First-principles data

PBEsol+DMFT gives a NiPt(001) slab (space group I41/amd, tetragonal) (film 3.8 angstroms in thickness) a largest persistent d-electron local moment in the paramagnet of 0.598 μB, a max. instantaneous d moment of 1.074 μB and a mass enhancement m*/m of 2.139. PBEsol+DMFT gives ZrV7C4S4 (space group P-3m1, trigonal) (middle pair) a largest persistent d-electron local moment in the paramagnet of 0.268 μB and a max. instantaneous d moment of 1.822 μB.